DFT results

Compound	Symmetry	System	Functional	Remark	εs
AlB4N5	I-4m2	(001) biaxial strain, ε = -2.25%	DFT (r2SCAN)	-	8.3
double perovskite LiLa2NbO6	-	-	r²SCAN+D3(BJ)	-	31.8
Rb2ZnGeSe4	I-42m	(100) biaxial strain, ε = -1%	DFT (r2SCAN)	-	7.9
CsRbMg2As2	P4mm	-	DFT (PBEsol)	doubtful	12.2